DFT results

Compound & Space group & System & Theory & Remark & Result \\
\hline
In-Ga-Zn oxide (amorphous, 1:3:6 metal atomic ratio) & - & In atom (neighbours O at 2.06, 2.14, 2.16, 2.18 and 2.25 Å; nearest metal Zn at 3.04 Å; 5.19 Å from the defect) at an O vacancy with one H 4.0 Å away (charge 0; as H on metal; the missing O was bonded to 1 Ga and 3 Zn; the metals nearest to the vacant site are Zn at 1.6 Å, Zn at 1.7 Å, Zn at 1.8 Å, Zn at 3.5 Å and Zn at 3.5 Å) & DFT-r2SCAN & a learned potential made the glass; this form is never the stable one in HSE06 & net s spin on the atom (in its PAW sphere) 0.002 electrons; net p spin on the atom (in its PAW sphere) 0.001 electrons; net d spin on the atom (in its PAW sphere) 0.001 electrons \\
tetragonal SrTiO₃ & I4/mcm & substitutional Hg impurity at the Ti site (Hg_Ti), μ_tot(q = +2) = 0 μB, μ_tot(q = +1) = 1 μB & DFT-HSE06 & one charge is never the lowest (negative U); depends on the cell's size; may include a distortion of the host itself; such values missed their lab check & emission width at 0 K (electron capture at charge +2) 0.65 eV \\
alpha-Al₂O₃ & R-3c & substitutional Mo impurity at the Al site (Mo_Al), μ_tot(q = +1) = 2 μB, μ_tot(q = 0) = 3 μB & DFT-r2SCAN & such barriers missed their lab check, and real ones can be far lower & classical capture barrier from the configuration-coordinate curves (hole capture at charge 0) 0.73 eV; Marcus capture barrier (hole capture at charge 0) 0.66 eV \\
hexagonal zirconium boride ZrB₂ & P6/mmm & F interstitial (Fᵢ), lowest-energy site, F coordinated by 3 Zr and 8 B, relative to gas-phase F₂ & r2SCAN+rVV10 on rescaled r2SCAN geometries & not checked against measurements & solution energy (without zero-point energy) 2.56 eV; solution energy (with zero-point energy from r2SCAN) 2.62 eV \\
gaseous zirconium tetrafluoride (ZrF4) & - & Zr atom (bonded to 4 F), one molecule in free space & all-electron r2SCAN ΔSCF on r2SCAN+rVV10 geometries & its lab check passed, but lacked some of these elements; less sure for a transition metal in a compound & core-level Zr 3d5/2 binding-energy shift (relative to Zr bonded to 4 Cl in gaseous ZrCl4) 1.24 eV \\
clean AlN(10-10) surface & - & reaction AlCl3(g) → AlCl2* + Cl* (dissociative adsorption; AlCl2 goes to the N atom and Cl to the Al atom) at two top atoms that face each other across a trough (bare Al and bare N), periodic cell with a 1.23 nm² cross section & HSE06-D3(BJ)//r2SCAN+rVV10 & not checked against measurements & adsorption energy before reaction (negative if bound) -4.62 eV; reaction energy (from the separated reactants to the product) -4.42 eV \\
O penetration into RhAl(110) (Al/Rh termination) & - & O areal density 1.3 nm⁻², from the energetically preferred site in the top 2.15 Å to that 2.15–4.3 Å below the surface & r2SCAN+rVV10 on rescaled rev-vdW-DF2 geometries & not checked against measurements & overall barrier (without zero-point energy) 0.40 eV \\
SiO₂(101) (α-cristobalite, 4.9 single silanols/nm²) & - & band of the bend of OH bonded to Hf and Si (mixed with the Si-O stretch of OH bonded to Si; bend of OH bonded to Si; the higher in wavenumber of 2 such; 2 modes per cell) at the reacting site before the step Hf-O-H* + SiH(NMe2)3 → Hf-O-SiH(NMe2)2* + HNMe2 (earlier: HfCl4 binds at O-H and loses Cl as HCl, then H2O replaces the grafted group's Cl with OH, releasing HCl (three times)), lateral cell size 1.6 nm² & r2SCAN+rVV10 & not checked against measurements & infrared intensity (per cell, field normal to the surface) 17 km/mol \\
second intermediate species formed when an aqueous NH₂O⁻ ion breaks the germanium–silicon bond of the SiGe model compound GeH₂(OH)-SiH₃ & - & 3 further explicit waters, etchant at 1 mol/L, associative path; at this point: with the bond broken and a new group on the center & B3LYP-D4/C-PCM & - & Ge-Si distance (bond to the leaving group) 4.393 Å \\
In-Ga-Zn oxide (amorphous, 2:1:1 metal atomic ratio) & - & O atom (bonded to 2 In and 1 Ga; 3.70 Å from the defect) at interstitial H (charge -1; as H on metal; nearest metals In at 1.8 Å, In at 1.9 Å, Zn at 2.7 Å, Zn at 3.0 Å and In at 3.2 Å) & HSE06 on r2SCAN geometries & such values missed their lab check; a learned potential made the glass; usually not the lowest form at this charge & quadrupole coupling C_Q of ¹⁷O 3.86 MHz \\
hexagonal La₂O₃ with a bare (0001) surface & - & I atom (in H2ISi; bonded to Si, and to La of the surface) of reacted SiH2I2 (split into H2ISi (on La and O) and I (on La)), coverage 0.83 × 10¹⁴ cm⁻² & r2SCAN+rVV10 & other products may be lower & bond length I-Si 2.47 Å; bond length I-La (to the surface) 3.66 Å; height above the adsorbate-free surface's top heavy atom 3.1 Å \\
loss of one H atom from adsorbed CH₃OH to the Ru(0001) surface, leaving CH₃O* and H*, at a CO precoverage of 9.8 per nm² & - & simulation cell of 1.02 nm² in the surface plane & harmonic transition-state theory on r2SCAN+rVV10//rev-vdW-DF2 & the same calculation in rev-vdW-DF2 missed its lab check on clean surfaces' barriers; the barrier may be too high, as the path starts above the reactants' lowest state; any barrier to entering the layer is left out & log10 of the reaction probability per collision from the gas (300 °C, if the layer doesn't block it) -1.8 \\